First-principles data

W<sub>3</sub>S<sub>8</sub>O (Cmmm), external pressure of 4 GPa | MACE-MPA-0 (machine-learned potential) (remark: without LO-TO splitting) | highest Γ-point phonon frequency: 481 cm⁻¹
BaZn<sub>2</sub>AlGe (Imm2) | PET-MAD-S 1.6 (machine-learned potential) (remark: without LO-TO splitting) | highest Γ-point phonon frequency: 270 cm⁻¹
Cs<sub>4</sub>TlI<sub>4</sub>Cl (I4), ε_[100] = -0.8%, uniaxial | r2SCAN meta-GGA (remark: without LO-TO splitting) | highest Γ-point phonon frequency: 107 cm⁻¹
Ba<sub>5</sub>P<sub>4</sub> (Cmce), +1.5% isotropic strain within the (001) plane | DFT (PBEsol) (remark: without LO-TO splitting) | highest Γ-point phonon frequency: 368 cm⁻¹